Compound  Space group  Case  Theory  Remark  Result
MgTeSe$_{4}$  No. 13  -  r2SCAN  -  ΔE$_{f}$ -0.31 eV/atom
Sc$_{3}$Zn  No. 139  -  r2SCAN  -  volume per atom 21.3 Å³ per atom
ScAgZnAl  No. 216  (001) biaxial strain, ε = +1%  PBEsol  doubtful: the average over energy may be far from the value at the Fermi level itself, and can even change the other way  density of states within about 0.2 eV of the Fermi energy 0.307 states/eV per atom
Ti$_{4}$Mo  No. 87  -  SevenNet-l3i5 (machine-learned potential)  -  minimum optical phonon frequency ω$_{min}$ at the Γ point (imaginary modes negative) 93.86 cm⁻¹
CsNaPH  P3m1  -  PBEsol  -  minimum optical phonon frequency ω$_{min}$ at the Γ point (imaginary modes negative) 84.53 cm⁻¹; mean clamped-ion dielectric constant 4.915; isotropically averaged refractive index n(λ → ∞) 2.217
Si$_{5}$C  No. 156  at 2 gigapascals  HSE06  without LO-TO splitting  highest-frequency Γ mode without LO–TO splitting 766 cm⁻¹
PNO  No. 9  (001) biaxial strain, ε = +1%  HSE06  -  calculated lowest direct band-gap energy E$_{dir}$ 7.125 eV; elastic strain energy 0.467 meV/atom; avg. in-plane stress (+ = tension) 0.865 GPa
TiNbRu  No. 107  -  PET-MAD-S 1.6 (machine-learned potential)  without LO-TO splitting  highest-frequency Γ mode without LO–TO splitting 302 cm⁻¹